Simulation summary

## Pb2TeO5 (C2/c)
HSE06 results
formation energy: -1.07 eV per atom

## Ca2LaCd3 (Cmmm)
r2SCAN results
formation energy: -0.38 eV per atom